DFT results

hafnium carbide in Fm-3m, substitutional Zr on the Hf site (Zr(Hf)); DFT-r2SCAN; Bader charge of Zr 2.01 e; magnetic moment of Zr 0 μB; relaxation volume 1.1 Å³; shortest Zr-C distance 2.33 Å
the Σ17 (223) twin boundary in B20 CoSi; LDA + Landauer transport (remark: the same calculation in r2SCAN missed its lab check on pure metals' clean boundaries; a lower structure may exist; sensitive to the cell, as the crystal has few channels; its magnetic state is unsure); specific resistance of one spin channel alone (spin up) 35.2 fΩ m²; specific resistance of one spin channel alone (spin down) 35.2 fΩ m²
thin-film Al0.67Sc0.33N(0001) capacitor (wurtzite phase, IrO2-terminated SrIrO3(001) electrodes, short-circuited), 8 cation planes thick, ordered alloy with zigzag chains of the rarer cation, cubic perovskite SrIrO3 strained to fit the film, single domain, polarity named as it started, at the interface that the polarization points toward; r²SCAN+rVV10 (remark: not checked against measurements; the electrode is strained by up to 5.1%; the film didn't stay uniform, so its phase and any polarization are only the starting ones; an electrode reconstructed; an interface reacted); distance from the film's outermost cations to the electrode's first plane 1.87 Å; buckling of the electrode's first plane 0.50 Å; Bader charge of the nearer half of the electrode -5.69 e/nm²; mean Bader charge of the film's outermost N -2.13 e; greatest height of the film's N beyond its outermost cations -0.22 Å
Ag/ML-WSe2 (single adatom) at 3% biaxial tension; transition-state theory on PBEsol with r²SCAN+rVV10's prefactor (remark: the same calculation in r2SCAN+rVV10 missed its lab check on barriers); rate per path of hopping in the easiest direction (25 °C) 3.7e+10 s⁻¹
prereaction complex for the ligand exchange ReF6(g) + Al(C2H5)3(g) → Re(C2H5)F5(g) + Al(C2H5)2F(g), doublet; PW6B95-D3(BJ)//ωB97X-D3(BJ) (remark: not checked against measurements; strong spin-orbit coupling is left out); enthalpy at 298 K relative to the separated reactants -39.7 kJ/mol
polar o-phase (Pca21) ZrO2 (100) film with 6 layers of metal ions and vacuum on both sides, polar axis c, with 2 H2O taken up on each face per 26 Å² cell; HSE06 on r²SCAN+rVV10 geometries (remark: the same calculation in r2SCAN+rVV10 missed its lab check; the bare film is only metastable); energy change from the bare film (per H2O taken up, negative if favorable) -1.114 eV
hydroxylated monoclinic HfO2(-111) surface bearing 2.3 terminal OH and 2.3 bridging OH per nm², reaction O-H* + InCp → O-In* + CpH (first ligand exchange), 1.31 nm² cell; HSE06-D3(BJ)//r²SCAN+rVV10 (remark: not checked against measurements); adsorption energy before reaction (negative if bound) -0.93 eV; reaction energy (from the separated reactants to the separated products, at the best site found) -0.17 eV
gallium nitride, interstitial F atom complexed with substitutional P on the N site (F(i)–P(N)), net spin 0 μB at charge +3 and 1 μB at charge +2, in a metastable form at charge +3; DD-r²SCAN (remark: it has rearranged away from the named sites; one charge is never the lowest (negative U); such values missed their lab check); vertical emission energy if radiative (electron capture at charge +3) 2.68 eV; vertical photoionization energy (hole release from charge +3) 1.01 eV
InF3(01-12), ligand transfer F* + SiBr4 → Br* + SiFBr3, which hands Br to a top In atom (originally bonded to 6 F), 1.17 nm² cell; ωB97M-V//r²SCAN+rVV10 (remark: r2SCAN+rVV10 missed its lab check on barriers; a more strongly bound state lies off this path); overall barrier (largest rise from any state to a later one, desorption included) 0.28 eV
tetragonal barium titanate in P4mm, substitutional Na on the Ti site (Na(Ti)); DD-RSH-CAM (remark: the perfect host is probably unstable at 0 K); highest stable charge 1 e; lowest stable charge -3 e
In-Zn-O in the amorphous phase (In:Zn at. ratio 1:2), O atom (bonded to 2 In and 2 Zn; to 2 In and 3 Zn without the defect; 2.87 Å from the defect) at an O vacancy holding two H (charge 0; as two H on metals; the missing O was bonded to 2 In and 2 Zn; nearest metals In at 2.1 Å, Zn at 2.2 Å, Zn at 2.4 Å, In at 2.8 Å and Zn at 3.0 Å); DFT-r2SCAN (remark: such values missed their lab check; a learned potential made the glass; includes a lasting rearrangement of the glass); quadrupole coupling C_Q of ¹⁷O 1.63 MHz; field-gradient asymmetry η 0.76
transition state of the gas-phase reaction Hf(MeCp)2(CH3)2 + SiF(OH)(OSiH3)2 → Hf(OSiF(OSiH3)2)(MeCp)(CH3)2 + MeCpH, singlet path; second reactant: a molecular model of a silanol beside a fluoride; surface modeled: silica; MeCpH: 1-methylcyclopentadiene; ωB97X-D3(BJ); magnitude of the imaginary frequency 1226 cm-1; total Hirshfeld charge on the first reactant's atoms 0.10 e